amorphous phase of In-Ga-Zn-O with 5:1:3 cation stoichiometry, O atom (bonded to 2 In and 2 Zn; 3.86 Å from the defect) at interstitial H (charge +1; as a hydroxyl; nearest metals Zn at 2.4 Å, In at 2.5 Å, In at 2.8 Å, In at 3.0 Å and In at 3.1 Å) / r²SCAN (remark: not checked against measurements; a learned potential made the glass; without the cell's charged background, about 0.2 eV higher per unit of positive charge; with the core hole its sign may differ) / initial-state O 1s binding energy relative to the average for oxygen in the defect-free film: 0.28 eV / defect-induced initial-state shift in the O 1s binding energy of the same atom: 0.33 eV
amorphous phase of InGaZnO4 (3 K/ps quench), O atom (bonded to 2 In and 2 Zn; 3.94 Å from the defect) at interstitial H (charge +1; as a hydroxyl; nearest metals Ga at 2.3 Å, In at 2.5 Å, In at 2.8 Å, In at 3.1 Å and Zn at 3.2 Å) / r²SCAN (remark: not checked against measurements; a learned potential made the glass; without the cell's charged background, about 0.2 eV higher per unit of positive charge; with the core hole its sign may differ) / initial-state O 1s binding energy relative to the average for oxygen in the defect-free film: 0.34 eV / defect-induced initial-state shift in the O 1s binding energy of the same atom: 0.01 eV